DFT results

r²SCAN predicts that Ba4PtAu (P4/mmm) has a 5d-projected local density of states at the Fermi level per eV per barium atom of 0.66, a 5d-projected local density of states at the Fermi level per eV per platinum atom of 0.049 and a 5d-projected local density of states at the Fermi level per eV per gold atom of 0.017. r2SCAN+rVV10 gives C₂H₈Li₂N₈O₈ (C2/c) an occupation n_2p per C atom of 1.9, an occupied C 2p band centre relative to the VBM of -7.25 eV, an occupation n_2p per O atom of 4.8, an occupied O 2p band centre relative to the VBM of -4.12 eV, an occupation n_2p per N atom of 2.9 and an occupied N 2p band centre relative to the VBM of -5.29 eV. r2SCAN+rVV10 predicts that Pd3 Rb2 Se4 (Fddd) has an effective mass of electrons of 0.90 m_e. r2SCAN+U predicts that Ni2 O3 Sb1 (P1̄) has an atomic volume of 14 A^3/atom. r²SCAN predicts that La3 Ni1 Pt2 Zn3 (P6̄2m) has a reflectivity (450 nm) of 48 %, a reflectivity (550 nm) of 51 %, a reflectivity (633 nm) of 57 % and a reflectivity (650 nm) of 58 %. r²SCAN predicts that Y2Cu2Al3 (C2/m) has an average net Bader charge per Y atom of 1.54 e, an average net Bader charge per Cu atom of -2.00 e and an average net Bader charge per Al atom of 0.31 e. r2SCAN+rVV10 gives Br6 Cu2 Tc1 (R3̄) a hole effective mass in the ab plane of 2.0 m_e and a hole eff. mass (c direction) of 25 m_e. r2SCAN+rVV10 predicts that CsIn2PuI6 (P1) has a density-of-states mass of conduction electrons of 13 m_e, a Nc at 300 K of 1.2e+21 cm⁻³, an energy separation to the next conduction band of the same spin of 0.07 eV, a hole mass of 0.78 m_e, a density-of-states mass md* for holes of 0.86 m_e and a NV (300 K) of 2e+19 cm⁻³. r2SCAN+rVV10 predicts that Au1 Pt1 Se2 Y4 (P2/m) has an incompressibility of 81 GPa. r²SCAN predicts that C1 Dy1 Ru2 Si1 (Cmcm) has a 44 component of the elastic stiffness tensor in Voigt notation of 68.1 GPa, a 55 component of the elastic stiffness tensor in Voigt notation of 112 GPa and a 66 component of the elastic stiffness tensor in Voigt notation of 81.1 GPa. r2SCAN+rVV10 predicts that Rb3KS2 (P-4m2) has an atomic volume of 37 A^3/atom. r²SCAN predicts that Ge3 Pt4 Sn1 Sr2 (P4̄m2) has a reflectivity (450 nm) of 51 %, a reflectivity (550 nm) of 60 %, a reflectivity (633 nm) of 64 % and a reflectivity (650 nm) of 65 %.